Calculated properties

Crystal	Symmetry	System	Functional	Remark	Result
PdHf2Sb3	P-4m2	relaxed using the r2SCAN functional	r2SCAN	-	Sharvin conductance per unit area through the (001) plane 0.177 ×10¹⁵ S/m²; Sharvin conductance per unit area through the (100) plane 0.481 ×10¹⁵ S/m²; Sharvin conductance per unit area through the (110) plane 0.422 ×10¹⁵ S/m²; Sharvin conductance per unit area through the (101) plane 0.450 ×10¹⁵ S/m²; Sharvin conductance per unit area through the (111) plane 0.409 ×10¹⁵ S/m²
GaNiY	Pnma	r2SCAN-relaxed structure, b < a < c	PBEsol	-	Sharvin conductance per unit area through the (111) plane 0.508 ×10¹⁵ S/m²
Rh3YB2	P6/mmm	relaxed using the r2SCAN functional	r2SCAN + SOC	-	Sharvin conductance per unit area through the (0001) plane 0.974 ×10¹⁵ S/m²; Sharvin conductance per unit area through the (10-10) plane 0.332 ×10¹⁵ S/m²; Sharvin conductance per unit area through the (11-20) plane 0.335 ×10¹⁵ S/m²; Sharvin conductance per unit area through the (10-11) plane 0.831 ×10¹⁵ S/m²
Ni2VAl	Fm-3m	r2SCAN structure	LAK	the lattice has imaginary phonons at 295 K in one or more functionals	Sharvin conductance per unit area through the (001) plane 0.640 ×10¹⁵ S/m²; Sharvin conductance per unit area through the (110) plane 0.669 ×10¹⁵ S/m²; Sharvin conductance per unit area through the (111) plane 0.698 ×10¹⁵ S/m²
AlLa	Cmcm	r2SCAN-optimized geometry, lattice parameters a > b > c	HSE06	-	Sharvin conductance per unit area through the (001) plane 0.214 ×10¹⁵ S/m²; Sharvin conductance per unit area through the (100) plane 0.134 ×10¹⁵ S/m²; Sharvin conductance per unit area through the (010) plane 0.179 ×10¹⁵ S/m²; Sharvin conductance per unit area through the (110) plane 0.165 ×10¹⁵ S/m²; Sharvin conductance per unit area through the (101) plane 0.206 ×10¹⁵ S/m²; Sharvin conductance per unit area through the (011) plane 0.208 ×10¹⁵ S/m²
NiLuGe	Pnma	r2SCAN-relaxed structure, b < a < c	r2SCAN	-	Sharvin conductance per unit area through the (111) plane 0.525 ×10¹⁵ S/m²
Ga2Zr	Cmmm	geometry optimized at the r²SCAN level, axis convention a < c < b	r2SCAN	-	Sharvin conductance per unit area through the (001) plane 0.312 ×10¹⁵ S/m²; Sharvin conductance per unit area through the (100) plane 0.468 ×10¹⁵ S/m²; Sharvin conductance per unit area through the (010) plane 0.419 ×10¹⁵ S/m²; Sharvin conductance per unit area through the (110) plane 0.468 ×10¹⁵ S/m²; Sharvin conductance per unit area through the (101) plane 0.422 ×10¹⁵ S/m²; Sharvin conductance per unit area through the (011) plane 0.327 ×10¹⁵ S/m²
Ni12SrB6	R-3m	relaxed using the r2SCAN functional	HSE06	-	Sharvin conductance per unit area through the (0001) plane 0.483 ×10¹⁵ S/m²; Sharvin conductance per unit area through the (10-10) plane 0.491 ×10¹⁵ S/m²; Sharvin conductance per unit area through the (11-20) plane 0.483 ×10¹⁵ S/m²; Sharvin conductance per unit area through the (10-11) plane 0.476 ×10¹⁵ S/m²
CsCl-type AlIr	-	relaxed using the r2SCAN functional	r2SCAN + SOC	-	Sharvin conductance per unit area through the (001) plane 0.306 ×10¹⁵ S/m²; Sharvin conductance per unit area through the (110) plane 0.291 ×10¹⁵ S/m²; Sharvin conductance per unit area through the (111) plane 0.293 ×10¹⁵ S/m²
InPd2	Pnma	r2SCAN-relaxed structure, b < a < c	PBEsol	-	Sharvin conductance per unit area through the (111) plane 0.581 ×10¹⁵ S/m²
PbZn5La2	Cmcm	geometry optimized at the r²SCAN level, axis convention a < c < b	r2SCAN	-	Sharvin conductance per unit area through the (001) plane 0.247 ×10¹⁵ S/m²; Sharvin conductance per unit area through the (100) plane 0.378 ×10¹⁵ S/m²; Sharvin conductance per unit area through the (010) plane 0.186 ×10¹⁵ S/m²; Sharvin conductance per unit area through the (110) plane 0.369 ×10¹⁵ S/m²; Sharvin conductance per unit area through the (101) plane 0.358 ×10¹⁵ S/m²; Sharvin conductance per unit area through the (011) plane 0.236 ×10¹⁵ S/m²
Hf2CuGe4	Cmcm	r2SCAN structure, axes c < a < b	r2SCAN + SOC	-	Sharvin conductance per unit area through the (001) plane 0.354 ×10¹⁵ S/m²; Sharvin conductance per unit area through the (100) plane 0.389 ×10¹⁵ S/m²; Sharvin conductance per unit area through the (010) plane 0.177 ×10¹⁵ S/m²; Sharvin conductance per unit area through the (110) plane 0.387 ×10¹⁵ S/m²; Sharvin conductance per unit area through the (101) plane 0.342 ×10¹⁵ S/m²; Sharvin conductance per unit area through the (011) plane 0.354 ×10¹⁵ S/m²
Rh3La2Si5	Ibam	geometry optimized at the r²SCAN level, axis convention c < a < b	PBEsol	-	Sharvin conductance per unit area through the (111) plane 0.335 ×10¹⁵ S/m²
Ru2MgSc3	P4/mmm	-	r2SCAN + SOC	not checked against measurements	Sharvin conductance per unit area through the (001) plane 0.552 ×10¹⁵ S/m²; Sharvin conductance per unit area through the (100) plane 0.521 ×10¹⁵ S/m²; Sharvin conductance per unit area through the (110) plane 0.591 ×10¹⁵ S/m²; Sharvin conductance per unit area through the (101) plane 0.567 ×10¹⁵ S/m²; Sharvin conductance per unit area through the (111) plane 0.605 ×10¹⁵ S/m²; orientation-averaged ballistic conductance per unit area 0.604 ×10¹⁵ S/m²
Ru2Mg3	P4132	relaxed using the r2SCAN functional	PBEsol	-	Sharvin conductance per unit area through the (001) plane 0.227 ×10¹⁵ S/m²; Sharvin conductance per unit area through the (110) plane 0.235 ×10¹⁵ S/m²; Sharvin conductance per unit area through the (111) plane 0.249 ×10¹⁵ S/m²
Ni2Si	Pnma	-	HSE06	not checked against measurements	Sharvin conductance per unit area through the (001) plane 0.574 ×10¹⁵ S/m²; Sharvin conductance per unit area through the (100) plane 0.653 ×10¹⁵ S/m²; Sharvin conductance per unit area through the (010) plane 0.601 ×10¹⁵ S/m²; Sharvin conductance per unit area through the (110) plane 0.645 ×10¹⁵ S/m²; Sharvin conductance per unit area through the (101) plane 0.658 ×10¹⁵ S/m²; Sharvin conductance per unit area through the (011) plane 0.597 ×10¹⁵ S/m²
cubic Laves phase Be2Nb	-	relaxed using the r2SCAN functional	r2SCAN	-	Sharvin conductance per unit area through the (001) plane 0.390 ×10¹⁵ S/m²; Sharvin conductance per unit area through the (110) plane 0.396 ×10¹⁵ S/m²; Sharvin conductance per unit area through the (111) plane 0.393 ×10¹⁵ S/m²
Chevrel phase Mo6CaS8	-	relaxed using the r2SCAN functional	r2SCAN + SOC	-	Sharvin conductance per unit area through the (0001) plane 0.228 ×10¹⁵ S/m²; Sharvin conductance per unit area through the (10-10) plane 0.188 ×10¹⁵ S/m²; Sharvin conductance per unit area through the (11-20) plane 0.185 ×10¹⁵ S/m²; Sharvin conductance per unit area through the (10-11) plane 0.204 ×10¹⁵ S/m²
LaNiSi2	Cmcm	r2SCAN structure, axes c < a < b	LAK	-	Sharvin conductance per unit area through the (111) plane 0.529 ×10¹⁵ S/m²
LaAuSb2	P4/nmm	r2SCAN structure	HSE06	without dispersion, so weakly bound layers or chains may lie too far apart	Sharvin conductance per unit area through the (001) plane 0.0829 ×10¹⁵ S/m²; Sharvin conductance per unit area through the (100) plane 0.389 ×10¹⁵ S/m²; Sharvin conductance per unit area through the (110) plane 0.332 ×10¹⁵ S/m²; Sharvin conductance per unit area through the (101) plane 0.361 ×10¹⁵ S/m²; Sharvin conductance per unit area through the (111) plane 0.320 ×10¹⁵ S/m²
θ-Ga2Cu	-	relaxed using the r2SCAN functional	r2SCAN + SOC	-	Sharvin conductance per unit area through the (001) plane 0.610 ×10¹⁵ S/m²; Sharvin conductance per unit area through the (100) plane 0.780 ×10¹⁵ S/m²; Sharvin conductance per unit area through the (110) plane 0.811 ×10¹⁵ S/m²; Sharvin conductance per unit area through the (101) plane 0.753 ×10¹⁵ S/m²; Sharvin conductance per unit area through the (111) plane 0.803 ×10¹⁵ S/m²
InIrLi2	F-43m	-	HSE06	not checked against measurements	Sharvin conductance per unit area through the (001) plane 0.679 ×10¹⁵ S/m²; Sharvin conductance per unit area through the (110) plane 0.649 ×10¹⁵ S/m²; Sharvin conductance per unit area through the (111) plane 0.648 ×10¹⁵ S/m²; orientation-averaged ballistic conductance per unit area 0.662 ×10¹⁵ S/m²
HfSb	P213	relaxed using the r2SCAN functional	PBEsol	-	Sharvin conductance per unit area through the (001) plane 0.414 ×10¹⁵ S/m²; Sharvin conductance per unit area through the (110) plane 0.410 ×10¹⁵ S/m²; Sharvin conductance per unit area through the (111) plane 0.421 ×10¹⁵ S/m²
alpha-ThSi2-type LaGe2	I41/amd	r2SCAN structure	PBEsol	-	Sharvin conductance per unit area through the (001) plane 0.413 ×10¹⁵ S/m²; Sharvin conductance per unit area through the (100) plane 0.353 ×10¹⁵ S/m²; Sharvin conductance per unit area through the (110) plane 0.377 ×10¹⁵ S/m²; Sharvin conductance per unit area through the (101) plane 0.365 ×10¹⁵ S/m²; Sharvin conductance per unit area through the (111) plane 0.382 ×10¹⁵ S/m²